Calculated properties

Ir8Li3CuGe4 (iridium lithium copper germanide) in I4/mmm; r2SCAN+SOC; E_form -0.2 eV per atom